Calculated properties

Crystal; Space group; Case; Functional; Remark; Result; expt.
Cu3Au-type PtCu₃; -; substitutional aluminum impurity at the copper site, on 1 of 24 sublattice sites; r2SCAN+SOC; -; electronic DOS in a window of about ±0.4 eV centered on the Fermi energy 0.345 states/eV per atom; -
RhNi2Al3; P4/mmm; Ag substituting for Ni, 1 in 8; optB88-vdW; -; electronic DOS in a window of about ±0.4 eV centered on the Fermi energy 0.385 states/eV per atom; -
Pt₂PdNi₃; #5; substitutional cobalt impurity at the nickel site (site 3 of 3), on 1 of 18 sublattice sites; r²SCAN; -; "electronic DOS in a window of about ±0.4 eV centered on the Fermi energy 0.941 states/eV per atom; near-EF spin polarization -58.83 %; M_tot per cell 22.6 Bohr magnetons; largest local spin magnetic moment μ_spin 2.127 Bohr magnetons"; -
TiMoB4; P6/mmm; O substituting for B, 1 in 16; r²SCAN; -; electronic DOS in a window of about ±0.4 eV centered on the Fermi energy 0.297 states/eV per atom; -
L12 FePt3; Pm-3m; Pb substituting for Pt, 1 in 24; OFR2; not the ground state; "electronic DOS in a window of about ±0.4 eV centered on the Fermi energy 0.928 states/eV per atom; near-EF spin polarization -36.26 %; M_tot per cell 33.8 Bohr magnetons; largest local spin magnetic moment μ_spin 3.328 Bohr magnetons"; -
ScPt₅Pd₂; #139; neutral platinum antisite on the palladium site, supercell of 32 atoms; SOGGA; -; electronic DOS in a window of about ±0.4 eV centered on the Fermi energy 0.914 states/eV per atom; -
ScCrO4; Cmcm; -; r²SCAN; -; "electronic DOS in a window of about ±0.4 eV centered on the Fermi energy 0.354 states/eV per atom; near-EF spin polarization 99.97 %; largest local spin magnetic moment μ_spin 0.849 Bohr magnetons"; -
L12 MnPt₃; -; -; HSE12s; -; "electronic DOS in a window of about ±0.4 eV centered on the Fermi energy 0.471 states/eV per atom; near-EF spin polarization 7.69 %; largest local spin magnetic moment μ_spin 4.429 Bohr magnetons"; ordered moment 3.6 μB (Cu3Au type, for Mn, 77 K, neutron diffraction and magnetization)
Ag₃ZnAl₆; #164; neutral aluminum antisite on the silver site (site 2 of 2), supercell of 40 atoms; GGA-PBEsol; -; electronic DOS in a window of about ±0.4 eV centered on the Fermi energy 0.329 states/eV per atom; -
TiIrAl₅; #123; neutral missing aluminum atom (12-fold site), supercell of 28 atoms; MS-B86bl; -; electronic DOS in a window of about ±0.4 eV centered on the Fermi energy 0.396 states/eV per atom; -
Sc₄Ru₇Ge₆; #229; -; GGA-PBEsol; -; electronic DOS in a window of about ±0.4 eV centered on the Fermi energy 0.742 states/eV per atom; -
WMo₂Cr; #123; substitutional iron impurity at the molybdenum site, on 1 of 16 sublattice sites; GGA-PBEsol; -; "electronic DOS in a window of about ±0.4 eV centered on the Fermi energy 0.744 states/eV per atom; near-EF spin polarization 5.73 %; M_tot per cell 3.014 Bohr magnetons; largest local spin magnetic moment μ_spin 2.214 Bohr magnetons"; -
W₂Sn₂S₇Se; #8; neutral selenium antisite on the tin site (next to 5 S and 1 Se), supercell of 36 atoms; GGA-PBEsol; -; electronic DOS in a window of about ±0.4 eV centered on the Fermi energy 0.363 states/eV per atom; -
HfZr₃C₄; #166; substitutional nitrogen impurity at the carbon site (next to 6 Zr), on 1 of 16 sublattice sites; rev-vdW-DF2; -; electronic DOS in a window of about ±0.4 eV centered on the Fermi energy 0.157 states/eV per atom; -
La2Cu3AuAs4; P-4m2; -; HISS; doubtful; electronic DOS in a window of about ±0.4 eV centered on the Fermi energy 0.115 states/eV per atom; -
Ta₃B₂; #127; substitutional copper impurity at the tantalum site (12-fold site), 16.7% Cu substitution; r²SCAN; -; electronic DOS in a window of about ±0.4 eV centered on the Fermi energy 0.231 states/eV per atom; -
Sc2Zr6SO; Fm-3m; -; MS-PBEl; -; "electronic DOS in a window of about ±0.4 eV centered on the Fermi energy 0.729 states/eV per atom; energy of mixing ΔE_mix (reference states: ScZr₃O and ScZr₃S, both in space group Pm3̄m) -58.32 meV/atom"; -
Zr2CN; P3m1; -; GGA-PBEsol; -; electronic DOS in a window of about ±0.4 eV centered on the Fermi energy 0.255 states/eV per atom; -
rock-salt ZrN; Fm-3m; Y substituting for Zr, 1 in 16; GGA-PBEsol; -; electronic DOS in a window of about ±0.4 eV centered on the Fermi energy 0.310 states/eV per atom; -
Ca₃Ir₄Si₄; #121; substitutional silver impurity at the iridium site, on 1 of 12 sublattice sites; GGA-PBEsol; -; electronic DOS in a window of about ±0.4 eV centered on the Fermi energy 0.328 states/eV per atom; -
PdAu₄Sn; #2; -; r²SCAN; -; electronic DOS in a window of about ±0.4 eV centered on the Fermi energy 0.321 states/eV per atom; -
Sc₃NbO; #166; substitutional tantalum impurity at the niobium site, on 1 of 7 sublattice sites; r²SCAN; -; electronic DOS in a window of about ±0.4 eV centered on the Fermi energy 1.054 states/eV per atom; -
FePt2Ni; P4/mmm; Al substituting for Ni, 1 in 8; HISS; doubtful: the run may have ended in a false, metastable or unconverged electronic or spin state; "electronic DOS in a window of about ±0.4 eV centered on the Fermi energy 0.204 states/eV per atom; near-EF spin polarization -13.32 %; M_tot per cell 41.44 Bohr magnetons; largest local spin magnetic moment μ_spin 3.768 Bohr magnetons"; -
Pd₂SnP; #62; substitutional sulfur impurity at the phosphorus site, on 1 of 8 sublattice sites; optB88-vdW; -; electronic DOS in a window of about ±0.4 eV centered on the Fermi energy 0.333 states/eV per atom; -
Pt2Te3; R-3c; -; BEEF-vdW; -; electronic DOS in a window of about ±0.4 eV centered on the Fermi energy 0.486 states/eV per atom; -
W3SnS4Se4; Pm; -; r2SCAN+rVV10; -; electronic DOS in a window of about ±0.4 eV centered on the Fermi energy 0.207 states/eV per atom; -
epsilon-Ti₂N; -; substitutional tungsten impurity at the titanium site, on 1 of 16 sublattice sites; optB86b-vdW; -; electronic DOS in a window of about ±0.4 eV centered on the Fermi energy 0.516 states/eV per atom; -
χ-WCo₃; -; -; HSE; -; "electronic DOS in a window of about ±0.4 eV centered on the Fermi energy 0.354 states/eV per atom; near-EF spin polarization 12.38 %; largest local spin magnetic moment μ_spin 1.150 Bohr magnetons"; -
TaMoS2Se2; P3m1; -; HSE; -; electronic DOS in a window of about ±0.4 eV centered on the Fermi energy 0.291 states/eV per atom; -
Mo₂V₃Co; #166; -; r²SCAN; -; "electronic DOS in a window of about ±0.4 eV centered on the Fermi energy 1.234 states/eV per atom; modulus of rigidity (Hill average) 76.41 GPa; Young's modulus (Voigt–Reuss–Hill average) 207.1 GPa; C11 341.5 GPa; C12 174.5 GPa; C13 177.0 GPa"; -
Pt₅GaBi; #123; -; r²SCAN; -; electronic DOS in a window of about ±0.4 eV centered on the Fermi energy 0.390 states/eV per atom; -
InTe; #225; substitutional lutetium impurity at the indium site, on 1 of 16 sublattice sites; GGA-PBEsol; -; electronic DOS in a window of about ±0.4 eV centered on the Fermi energy 0.429 states/eV per atom; -